Formula; Space group; Theory; ΔEg (smallest vertical gap minus band gap, HSE06 with SOC) [eV]; HSE06 band gap reduction due to spin-orbit coupling [eV]
HgNiS2; P21/c; HSE06 with spin-orbit coupling; 0.41; 0.00
InTeI; Pnnm; HSE06 with spin-orbit coupling; 0.00; 0.29
KCu3Te2; C2/m; HSE06 with spin-orbit coupling; 0.00; 0.09
La2SnS4; I-42d; HSE06 with spin-orbit coupling; 0.44; 0.03
KNbS2; P63/mmc; HSE06 with spin-orbit coupling; 0.22; 0.00
TlBS2; R-3m; HSE06 with spin-orbit coupling; 0.16; 0.10
MgMoTe2Cl2; P3m1; HSE06 with spin-orbit coupling; 0.00; 0.22
NaAsS2; P21/c; HSE06 with spin-orbit coupling; 0.16; 0.00
Ag2PdI6; C2/m; HSE06 with spin-orbit coupling; 0.21; 0.03
Tl2HgGeSe4; I-42m; HSE06 with spin-orbit coupling; 0.00; 0.22
K3P11; R32; HSE06 with spin-orbit coupling; 0.09; 0.00
InGaTe2; R3m; HSE06 with spin-orbit coupling; 0.18; 0.12